DFT results

At the optPBE-vdW level, PbHgSTe (space group R3m, no. 160) (0.5 GPa) shows a density of states N(E) averaged over approximately E_F ± 0.2 eV of 0.245 states/eV per atom. According to GGA-PBEsol, Mg4Pd3In (space group P4/mmm, no. 123) has an average volume per atom of 16.9 Å^3/atom. At the rev-vdW-DF2 level, Ge2ZnO3 (space group P21/m, no. 11) shows an enthalpy of formation of -1.21 eV per atom. At the GGA-PBEsol level, FePt2Ga (space group I4/mmm, no. 139) (uniaxial strain ε = +1% along [001]) shows a computed band gap E_g of 0.00 eV.